DFT results

a shorted capacitor of polar (Pca21) ZrO2 (001) between W(110) electrodes, 8 cation planes thick, bcc W strained to fit the film, abrupt single-domain model, polarization counted from cubic fluorite, with 1/2 O added for each outermost cation at its top interface, polarized away from the top interface, at the interface that the polarization points away from
functional: r2SCAN+rVV10
remark: not checked against measurements
area-normalised count of contacts from film oxygen to electrode tungsten: 26.3 per nm²
minimum O(film)–W(electrode) interatomic distance d<sub>min</sub>: 1.97 Å
avg. contact length, film O to electrode W: 2.14 Å
area-normalised count of contacts from film zirconium to electrode tungsten: 23.8 per nm²
minimum Zr(film)–W(electrode) interatomic distance d<sub>min</sub>: 3.03 Å
avg. contact length, film Zr to electrode W: 3.53 Å

reaction 1/3 [CuI]3(g) + 1/2 H2(g) → Cu(s) + HI(g)
functional: r2SCAN+rVV10//rev-vdW-DF2
remark: this method missed its lab check, putting depositions too far uphill
electronic energy change of the reaction, ΔE: 0.02 eV
thermodynamic driving force as ΔG of reaction at 200 °C, each gas at 1 bar: -0.07 eV
thermodynamic driving force as ΔG of reaction at 300 °C, each gas at 1 bar: -0.08 eV
thermodynamic driving force as ΔG of reaction at 400 °C, each gas at 1 bar: -0.09 eV

F-precovered Ru(0001) (11.8 × 10¹⁴ F cm⁻²): H<sub>2</sub>* → 2 H*, slab cell with a surface area of 1.02 nm²
functional: rev-vdW-DF2
remark: not checked against measurements
energy of reaction with all species adsorbed separately: -0.10 eV

TiSi in Pnma, Ni migration by the interstitial mechanism, axes b < c < a
functional: DFT-r2SCAN
QTAIM charge of Ni in the ground-state configuration: -1.02 e
μ(Ni) in the lowest-energy state: 0 Bohr magnetons
relaxation volume in the lowest-energy state: 13.5 Å³
nearest nickel-titanium separation in the lowest-energy state: 2.26 Å
nearest nickel-silicon separation in the lowest-energy state: 2.30 Å

reaction of the OH⁻ anion with Si(OSiH<sub>3</sub>)(OH)<sub>2</sub>–OSiH<sub>3</sub> (model compound for SiO<sub>2</sub>) that cleaves the Si–O linkage in water, 2 additional explicit water molecules, 1 M etchant, associative mechanism
functional: r2SCAN-D4/SMD//B3LYP-D4
remark: this method missed its lab check
Gibbs free energy of association of the separated reactants into the reactant complex at 25 °C: -30.9 kJ mol⁻¹
Gibbs free energy of the first transition state (Si-O bond formation and H transfer) relative to the separated reactants at 25 °C: 23.8 kJ mol⁻¹
Gibbs free energy change for forming the intermediate adduct from the separated reactants at 25 °C: -10.5 kJ mol⁻¹
G<sub>rel</sub>(TS2) at 25 °C (Si–O bond rupture, isolated reactants = 0): 14.1 kJ mol⁻¹
Gibbs energy ΔG of the post-reactive complex relative to the reactants at infinite separation (25 °C): -35.1 kJ mol⁻¹

CF adsorbed on the clean anatase TiO<sub>2</sub>(101) surface, adsorbed as the whole molecule, 0.86 per square nanometre
functional: r2SCAN+rVV10
remark: a self-trapped state could be lower; the gap nearly closes, so it's sensitive to the cell and method; at best metastable, as a reacted form is lower in r2SCAN+rVV10; a bond of the surface opens
Bader net charge on the adsorbed molecule or its fragments: 0.60 e
vacuum level shift ΔE<sub>vac</sub> due to adsorption: -0.16 eV
modulus of the adsorbate's Hirshfeld-projected spin magnetic moment: 0.00 Bohr magnetons

α-Al<sub>2</sub>O<sub>3</sub> in R-3c, No. 167, defect pair of a N dopant on an O site and a Hf dopant on an Al site (N<sub>O</sub>–Hf<sub>Al</sub>), charge +1, spin 1/2, about C1 symmetry, nucleus: Al with 5 O at 1.81 to 2.04 Å and 1 N at 1.93 Å, 1.93 Å from the atom with the most spin
functional: r2SCAN on HSE06 geometries
remark: the sign means little, as η is near 1
²⁷Al quadrupolar coupling constant: 4.21 MHz

interstitial H near the interfaces of the Hf<sub>0.5</sub>Zr<sub>0.5</sub>O<sub>2</sub>/SiO<sub>2</sub> stack on Si(001), 3.1 Å into the amorphous Hf0.5Zr0.5O2 from interface 2, the first interface of SiO2 with Hf0.5Zr0.5O2, bonded to 1 O at charge +1, bonded to 2 Hf + 1 Zr at charge -1
functional: DFT-r2SCAN
remark: one site in one model; the H stays a proton, with its electrons on the stack's own atoms; the same calculation in HSE06 missed its lab check
U_eff (q = 0): -0.92 eV

H_i in a-Sn-Zn-O (Sn:Zn = 1:1), 155-atom cell, configuration 1, Fermi energy at the conduction band edge, ½H<sub>2</sub> reference
functional: DFT-HSE06
remark: a learned potential made the glass; not checked against measurements
ΔE<sub>f</sub> of the most stable configuration among the sites, q = +1: -1.37 eV
minimum E<sub>form</sub> over sites (q = -1, non-hydride structures omitted at q = -1): 0.87 eV

baddeleyite (ZrO<sub>2</sub>), Pb dopant on a Zr site (Pb<sub>Zr</sub>), charge -1, spin 1/2, about C1 symmetry, nucleus: O with 2 Zr at 2.03 to 2.06 Å and 1 Pb at 2.30 Å, 2.3 Å from the atom with the most spin
functional: DD-PBE0 on HSE06 geometries
remark: this charge is never the stable one
isotropic hyperfine parameter a for ¹⁷O: -20.6 MHz
axial component of the ¹⁷O hyperfine tensor, (A∥ − A<sub>iso</sub>)/2: -9.88 MHz
Voronoi spin population of the atom: 0.061 electrons

aqueous reaction of water with the In<sub>2</sub>O<sub>3</sub> model cluster InF<sub>2</sub>(H<sub>2</sub>O)-OIn(OH)<sub>2</sub>(H<sub>2</sub>O) that breaks the In–O bond, hydrolysis in pure water, 3 additional explicit water molecules
functional: r2SCAN-D4/SMD//B3LYP-D4
remark: this method missed its lab check; includes the metal's uptake of water; the metal may hold too few waters; forms with a further bridge, which can be much lower, were left out
Gibbs free energy of association of the separated reactants into the reactant complex at 25 °C: -89.7 kJ mol⁻¹
activation free energy ΔG‡ for breaking the In-O bond at 25 °C (referenced to infinitely separated reactants): -48.8 kJ mol⁻¹
Gibbs energy ΔG of the post-reactive complex relative to the reactants at infinite separation (25 °C): -59.8 kJ mol⁻¹

ligand redistribution HfI<sub>4</sub>(g) + In(CH<sub>3</sub>)<sub>3</sub>(g) → Hf(CH<sub>3</sub>)I<sub>3</sub>(g) + In(CH<sub>3</sub>)<sub>2</sub>I(g)
functional: ωB97X-D3(BJ)
entropy of the singlet transition state for step 1 of 2 relative to the separated reactants at 298 K and 1 bar: -183.4 J/(mol K)
zero-point energy contribution to the transition-state enthalpy relative to the separated reactants (singlet pathway, step 1 of 2): 4.3 kJ mol⁻¹

amorphous In-Ga-Zn oxide (In:Ga:Zn = 1:2:1), Ga atom (with a share of the trapped electrons; neighbours O at 1.86, 1.98 and 1.99 Å; nearest metal Zn at 2.36 Å; 3.17 Å from the defect) at interstitial H (charge -1; as a hydroxyl; nearest metals Zn at 2.2 Å, Ga at 2.2 Å, In at 2.7 Å, Zn at 2.8 Å and Ga at 3.1 Å)
functional: DFT-r2SCAN
remark: a learned potential made the glass; metals trap two of the electrons, and in HSE06 such forms are almost never as stable as charge +1
increase in s-electron count within the atomic sphere relative to the same atom without the defect: 0.16

TS of the protolysis Ni(CH<sub>2</sub>CHCH<sub>2</sub>)<sub>2</sub>(g) + HI(g) → Ni(CH<sub>2</sub>CHCH<sub>2</sub>)I(g) + CH<sub>3</sub>CHCH<sub>2</sub>(g), on the S = 0 spin surface
functional: ωB97X-D3(BJ)
magnitude of the imaginary vibrational frequency: 374 cm^-1
Ni–H bond length (additional bond between the reactants): 1.60 Å
order of the additional nickel-hydrogen bond between the two reacting species from Mayer analysis: 0.32
Hirshfeld group charge Q of the atoms originating from the first reactant: 0.08 e

amorphous In-Ga-Zn oxide (In:Ga:Zn = 1:3:2), O atom (bonded to 1 Ga and 2 Zn at 1.83 to 1.92 Å), defect-free, quenched sample 6
functional: DFT-r2SCAN
remark: such values missed their lab check; a learned potential made the glass
C_Q (e²qQ/h) of ¹⁷O: 4.28 MHz
quadrupolar asymmetry parameter η<sub>Q</sub>: 0.81

gas-phase protolysis Mo(N(CH3)2)4 + (CH3)3CNH2 → Mo((CH3)3CNH)(N(CH3)2)3 + HN(CH3)2
functional: transition-state theory with Eckart tunneling on PW6B95-D3(BJ)//ωB97X-D3(BJ)
remark: the same calculation in ωB97M-V missed its lab check on rates; part of the path wasn't followed, so the barrier may be higher
log₁₀ of the rate coefficient in cm³ molecule⁻¹ s⁻¹ at 100 °C in the high-pressure limit: -26.9
log₁₀ of the rate coefficient in cm³ molecule⁻¹ s⁻¹ at 200 °C in the high-pressure limit: -24.6
log₁₀ of the rate coefficient in cm³ molecule⁻¹ s⁻¹ at 300 °C in the high-pressure limit: -23.0
log₁₀ of the rate coefficient in cm³ molecule⁻¹ s⁻¹ at 400 °C in the high-pressure limit: -21.8

beta-Si<sub>3</sub>N<sub>4</sub>, Sr dopant on a Si site (Sr<sub>Si</sub>), defect charge -2, off-center Sr resembling an interstitial next to a vacancy, scattering by free carriers excluded, 1e20 defects per cm³
functional: r2SCAN + T-matrix and Boltzmann transport
remark: this method missed its lab check on dopants that give free carriers; the defect's scattering is probably a little low; this method makes the pure crystal's conductivity far too high
average rate of phonon scattering by defects at 2 THz from bond-stiffness changes alone: 1.7 ns⁻¹
average rate of phonon scattering by defects at 3 THz from bond-stiffness changes alone: 23 ns⁻¹
average rate of phonon scattering by defects at 4 THz from bond-stiffness changes alone: 89 ns⁻¹
average rate of phonon scattering by defects at 6 THz from bond-stiffness changes alone: 190 ns⁻¹
average rate of phonon scattering by defects at 8 THz from bond-stiffness changes alone: 220 ns⁻¹
average rate of phonon scattering by defects at 12 THz from bond-stiffness changes alone: 190 ns⁻¹

La_Si near the Si<sub>4</sub>O<sub>5</sub>N<sub>2</sub>/Si(001) interface, z = 1.5 Å into a-Si<sub>4</sub>O<sub>5</sub>N<sub>2</sub> (z = 0 at interface 2), bonding neighbors: 1 N, 3 O
functional: DFT-HSE06
remark: one site in one model; this method missed its lab check
isotropic Si-29 hyperfine coupling constant of the atom with the largest spin density, charge state 0: -456.1 MHz

Ta<sub>2</sub>O<sub>5</sub> (amorphous, 4.7 surface OH per nm²), Zr atom (in C7H12NOZr; bonded to O, N and 5 C, and to O of the surface) of the adsorbed product of the step O-Zr(C5H5)(NMe2)2* + H2O → O-Zr(C5H5)(NMe2)(OH)* + HNMe2 (earlier: ZrCp(NMe2)3 binds at O-H and loses NMe2 as HNMe2), adsorbate coverage of 0.79 per nm²
functional: r2SCAN+rVV10
remark: one small patch, and a learned potential made the glass; the surface is metastable, as it has a lower form; the product may have lower forms
internuclear distance of the zirconium-oxygen bond: 2.02 Å
internuclear distance of the zirconium-nitrogen bond: 2.03 Å
minimum bond distance r<sub>min</sub>(Zr–C): 2.51 Å
largest bond length d(Zr–C): 2.54 Å
r(Zr_ads–O_surf): 1.97 Å
height along the surface normal, measured from the adsorbate-free slab's topmost heavy atom: 0.9 Å

substitutional Co on Al sites at the IrAl(110)/O-terminated α-quartz SiO<sub>2</sub>(0001) coincidence interface, areal solute density 1/1.27 nm⁻², commensurate 10:6 surface cells, θ = 0°, ε(SiO<sub>2</sub>) = 1.4%, -0.6%
functional: RPBE
remark: not checked against measurements; an idealized interface, with no sites tried inside the SiO2; the partner has distorted
E<sub>seg</sub> at the most stable segregation site, relative to a substitutional site in bulk IrAl (negative if bound): 0.46 eV

the reaction Mo(N(CH3)2)4* → Mo(CH3NCH2)(N(CH3)2)3* + H* on Mo(321) precovered with 5.4 Si per nm², 1.67 nm² cell
functional: harmonic transition-state theory on rev-vdW-DF2
remark: this method missed its lab check on clean surfaces' barriers; may be too fast, as any rise to the separated fragments isn't counted
log10 of the forward rate coefficient in s⁻¹ at 200 °C: 8.1
log10 of the forward rate coefficient in s⁻¹ at 300 °C: 9.0
log10 of the forward rate coefficient in s⁻¹ at 400 °C: 9.7
log10 γ at 300 °C, γ = reaction probability per gas-surface collision: 0.0

Nb substituting for one Pt atom in the first layer of the Pt(111) surface
functional: rev-vdW-DF2
Nb z-coordinate relative to the top atoms of the clean slab (positive towards vacuum): -0.11 Å
deviation of the niobium atom from the regular lattice position: 0.11 Å
nearest-neighbor Nb–Pt distance: 2.67 Å
partial charge on Nb from Bader analysis: 1.57 e
greatest distance moved by a host atom: 0.07 Å

α-cristobalite SiO2(101) with 4.9 single silanols per nm², reaction Ta-O-H* + AlMe3 → Ta-O-AlMe2* + CH4 (next cycle's ligand exchange; following O-H* + TaCl5 → O-TaCl4* + HCl and then O-TaCl4* + H2O → O-TaCl3(OH)* + HCl and then O-TaCl3(OH)* + H2O → O-TaCl2(OH)2* + HCl and then O-TaCl2(OH)2* + H2O → O-TaCl(OH)3* + HCl and then O-TaCl(OH)3* + H2O → O-Ta(OH)4* + HCl; the grafted Ta is bonded to one O and one OH of the surface), 1.63 nm² cell
functional: r2SCAN+rVV10
length of the newly formed Al–O bond in the product: 1.81 Å

Ru diffusion along the coincidence interface of Cu(111) with Ru(0001), domain matching at 13:12 surface unit cells, 16.1° twist, Ru carrying strains of -2.7% and -2.7%
functional: DFT-PBEsol
remark: the same calculation in r2SCAN missed its lab check; an idealized interface
Ru–V pair migration energy along [-101] (Cu sites): 0.97 eV
Ru–V pair migration energy along [1-21] (Cu sites): 0.97 eV